Calculations on CH adsorbed on Ir(211) already carrying 3.7 O adatoms per square nanometre (slab area 1.09 × 10⁻¹⁴ cm² per cell) with r2SCAN+rVV10//rev-vdW-DF2 (remark: the same calculation in rev-vdW-DF2 missed its lab check on clean surfaces) yield a formation energy relative to CH4(g) and H2(g) of 0.78 eV and a ΔE_ads relative to the clean surface (positive = weaker adsorption) of 0.33 eV. Calculations on an ordered monolayer of the carboxylic acid C11H5F17O2 (R-COOH → RCOO* + ½ H2, R = 1H,1H,2H,2H-perfluorodecyl) on bare (111)-oriented aluminum surface (packing density 2.9 molecules/nm², 1 per supercell) with rev-vdW-DF2 (remark: this kind of calculation missed its lab check; such changes were mostly too negative; a thicker slab binds a little more weakly) yield a ΔΦ of 0.30 eV. Calculations on SiH2Cl adsorbed on Ni/Si-terminated NiSi(111) precovered with 0.6 iPr-dad per nm² (1.54 nm² cell, iPr-dad: 1,4-diisopropyl-1,4-diazabutadiene) with rev-vdW-DF2 (remark: this method missed its lab check on clean surfaces) yield an energy of formation from SiH4(g), HCl(g) and H2(g) of -1.84 eV. Calculations on the aqueous cleavage of the Ge-O bond of Ge(OH)F2-OSiH3 (a cluster model of SiGe's oxide) by OH⁻ (3 further explicit waters, etchant at 1 mol/L, an alternative to the lowest path found, associative path) with PBE0-D3(BJ)/SMD//B3LYP-D4 (remark: this method missed its lab check) yield a ΔG‡ at 25 °C (maximum rise in G from the reactants or any prior minimum) of 54.2 kJ mol⁻¹. With DD-PBE0 on HSE06 geometries, we obtain for an Al-on-Hf substitution complexed with a Nb-on-Hf substitution in m-HfO2 (charge +1, spin 1/2, about C1 symmetry, nucleus: Hf with 7 O at 2.03 to 2.32 Å, 2.32 Å from the atom with the most spin) (remark: a lower, rearranged state exists) a spin-up minus spin-down electron count in the atom's Voronoi cell of -0.009 electrons. With TASK, we obtain for an O vacancy with added H near the interface of Al2O3 on As-terminated In0.5Ga0.5As(001) (1.8 Å into the amorphous Al2O3 from interface 1, the upper As-terminated (001) face of In0.5Ga0.5As against Al2O3) (remark: one site in one model; the same calculation in HSE06 missed its lab check) an ε(+1/-1) − E_VBM, In0.5Ga0.5As of 0.50 eV. With DFT (LDA), we obtain for a bilayer of H-WSeTe (Se-W-Te from the bottom) on H-WSeTe (Te-W-Se from the bottom) sliding from AbA BcB to AbA CaC stacking (site letters run upward through the stack, cations lowercase and anions uppercase) (remark: not checked against measurements) a 2D elastic stiffness constant C11 of the monolayer of 117.4 N/m and a 2D elastic stiffness constant C12 of the monolayer of 18.4 N/m. Calculations on perovskite SrZrO3 with 1 Al for Zr and 1 Ta for Zr in 8 formula units (lowest arrangement found, stress-free, space group P-1) with r2SCAN+rVV10 (remark: not checked against measurements) yield an average Al bond length of 1.963 Å, a shortest Al–ligand distance of 1.931 Å, an Al effective coordination number of 5.8, a largest aluminum shift from the ideal position of 0.00 Å and a largest oxygen shift from the ideal position of 0.54 Å.